With ωB97M-V//r²SCAN+rVV10, we obtain for the etch reaction GaF3(s) + 3 C2H6(g) → Ga(C2H5)3(g) + 3 HF(g) of bulk crystalline GaF3 (R-3c) (remark: only r2SCAN+rVV10 has a lab check's verdict) an energy change of the overall reaction per etched atom of 5.75 eV.

With RPBE//r²SCAN+rVV10, we obtain for the reaction Zr* + 4 F* + CH3OH(g) → Zr vacancy + ZrF3(OCH3)(g) + HF(g) at a top Zr atom (originally bonded to 6 F; already out on the surface, 6.4 Å from its lattice site) on fluorinated monoclinic ZrO2(-111), with 18.0 F per nm² (in a rebuilt form of the surface, 1.33 nm² cell) (remark: r2SCAN+rVV10 missed its lab check on which materials etch; the surface has many rebuilt forms, and lower ones may exist; the surface is metastable, as it has a lower form) an energy change of the overall reaction per etched atom of 1.32 eV.

With ωB97M-V//r²SCAN+rVV10, we obtain for the reaction Zr* + 4 F* + CH3COOH(g) → ZrF3(CH3COO)(g) + HF(g) at the added Zr atom (originally bonded to 6 F) on β-ZrF4(100) bearing one additional ZrF4 unit (lateral cell area of 1.54 nm²) (remark: r2SCAN+rVV10 missed its lab check on which materials etch) an energy change of the overall reaction per etched atom of 2.14 eV.

With r²SCAN+rVV10, we obtain for the etch reaction SnF4(s) + 4 HNMe2(g) → Sn(NMe2)4(g) + 4 HF(g) of bulk crystalline SnF4 (I4/mmm) an energy change of the overall reaction per etched atom of 4.51 eV.

With r²SCAN+rVV10, we obtain for the reaction Al* + 3 F* + 3 Htfac(g) → Al vacancy + Al(tfac)3(g) + 3 HF(g) (tfac = trifluoroacetylacetonate) at a top Al atom (originally bonded to 6 F) on six-coordinate site of α-AlF3(01-12) (lateral cell area of 1.92 nm²) (remark: this method missed its lab check on which materials etch) an energy change of the overall reaction per etched atom of 4.40 eV.

Calculations on the etch reaction ZnF2(s) + 2 Hdmae(g) → Zn(dmae)2(g) + 2 HF(g) (dmae = 2-dimethylaminoethoxide) of bulk crystalline ZnF2 (P42/mnm) with ωB97M-V//r²SCAN+rVV10 (remark: only r2SCAN+rVV10 has a lab check's verdict) yield an energy change of the overall reaction per etched atom of 2.37 eV.

With ωB97M-V//r²SCAN+rVV10, we obtain for the etch reaction ScF3(s) + 2 NMe3(g) → ScF3(NMe3)2(g) of bulk crystalline ScF3 (Pm-3m) (remark: only r2SCAN+rVV10 has a lab check's verdict) an energy change of the overall reaction per etched atom of 0.85 eV.